Computed values

formula; space group; system; method; result; measured
CsCuHg2Te3; P4_2/mmc; -; r2SCAN+rVV10; mean atomic volume 34.3 Å³/atom; -
Na2Fe2MoO5; P-1; -; r2SCAN+U; mean atomic volume 11.1 Å³/atom; -
La4Cu6O4Se5; I4/mmm; -; DFT-r2SCAN; enthalpy of formation -1.88 eV/atom; -
LiCaAlF6; P312; -; DD-r2SCANH; theoretical VBM–CBM gap 14.18 eV; LiCaAlF6 (P-31c): optical gap 10.7 eV (optical absorption edge)
CrVO4-type TiPO4; Cmcm; -; DFT-HSE06; theoretical min. direct gap 3.40 eV; -
Cs2Cd3Se4; Ibam; -; r2SCAN+rVV10; "density ρ 5.31 g/cm3; atomization energy per atom 2.87 eV/atom"; -
Nb2Co2GaSb; R3m; -; r2SCAN with spin-orbit coupling; "spin splitting at the top of the valence band with the r2SCAN meta-GGA 0.000 meV; α_R (VBM, r2SCAN) 0.04 eV Å; CBM spin splitting (r2SCAN) 1 meV; Rashba parameter at the conduction band minimum (r2SCAN) 0.08 eV Å; r²SCAN single-axis weight of the spin polarisation at the bottom of the conduction band 95 %"; -
YTiO2N; P212121; -; HSE06+D3; theoretical VBM–CBM gap 2.98 eV; -
MnCrO4; Pca2_1; -; r2SCANh; net spin moment 0.83 μB/atom; Mn0.5Cr0.5O2 (alloy, orthorhombically distorted rutile, CaCl2 type, Pnnm): saturation moment per atom 0.107 μB
Mn2CrO6; P-1; element: Li; r2SCAN+U; "average Li binding energy at interstitial sites 3.65 eV/atom; average open-circuit voltage (OCV) for Li insertion 3.65 V; volumetric swelling on lithium uptake 4.8 %; moles of Li atoms taken up per mole of host formula units 1; energy above the convex hull of competing phases when fully loaded with lithium 42 meV/atom"; -
NaLi2F6; C2/m; -; r2SCAN+rVV10; enthalpy of formation -2.08 eV/atom; -
NaTl2BiF6; C2/m; -; r2SCAN+rVV10; mean atomic volume 17.4 Å³/atom; -
Na2CaPbO4; P2/c; -; DFT-PBE; "density ρ 5.30 g/cm3; energy relative to competing phases 7 meV/atom; atomization energy per atom 4.15 eV/atom"; -
BaMnSbAs; Cmcm; -; DFT-r2SCAN; theoretical VBM–CBM gap 0.00 eV; -
Rh6Sn5B2; P-62m; -; DFT-PBE; enthalpy of formation -0.45 eV/atom; -
Tb2Mg; I4/mmm; -; DFT-PBE; "density ρ 6.50 g/cm3; energy relative to competing phases 11 meV/atom; density of states at the Fermi level 1.44 per eV per atom"; -
(ClO2F)2(Cl2)(ClF3)2; P-1; -; DFT-HSE06; theoretical VBM–CBM gap 3.97 eV; -
Cs2RbCoF6; Fm-3m; species: F2, start: crystal; DFT-r2SCAN; "F2 release energy 6.22 eV per molecule; first-step weight loss due to F2 release 3.6 %"; -
EuFe2Os2B4; P-4; -; DFT-PBE; net spin moment 0.54 μB/atom; -
CoPa2O6; P-3m1; -; r2SCAN+U; bulk modulus 183 GPa; -
orthorhombic BeSiN2; -; -; DD-r2SCANH; theoretical VBM–CBM gap 7.53 eV; -
GaSe; C2/m; -; DD-r2SCANH with spin-orbit coupling; offset of the lowest direct gap above the band gap computed with DD-r²SCANH 0.04 eV; -
Pb3(PF6)F5; P1; -; DFT (LDA); mean atomic volume 13.5 Å³/atom; -
HgAuSI; Pccm; -; r2SCAN+rVV10; mean atomic volume 32.8 Å³/atom; -